First-principles data

Au on Hf's site in HfZrO4 (space group Pc) (net spin 1 μB at charge -2 and 0 μB at charge -3) was studied in HSE06 hybrid DFT (remark: it has rearranged away from the named sites; the host also self-traps holes; such energies were too low in their lab check), where its vertical transition energy for radiative hole capture, initial charge state -3 equals 1.61 eV and its E_opt (vertical), hole photoionization to the valence band from charge -2 equals 4.74 eV.
Within HISS, a defect pair of a Nb dopant on a Hf site and a Si dopant on a Hf site (Nb_Hf–Si_Hf) in monoclinic hafnium dioxide (space group No. 14) (spin-polarized, total moment 1 μB at charge state 0 and 2 μB at charge state -1, not the lowest-energy structure but a metastable one at charge state -1) (remark: the host also self-traps holes; such values missed their lab check) is found to have a vertical transition energy for radiative hole capture, initial charge state -1 of 4.55 eV and an E_opt (vertical), hole photoionization to the valence band from charge 0 of 6.53 eV.